{"formula": "bare WC(0001), ending in W", "case": "ordered monolayer of the carboxylic acid C7H6O2 (R-COOH → RCOO* + ½ H2, R = phenyl), 3.9 molecules per nm², 2 per cell", "xc": "optB88-vdW on rev-vdW-DF2 geometries", "remark": "this kind of calculation missed its lab check; such changes were mostly too negative; noisy by about 0.05 eV; a carboxylate has bent over, and binds through its carbon too; a ring has leant over, and binds through its carbons", "change in work function after coating (Δφ) [eV]": -1.40}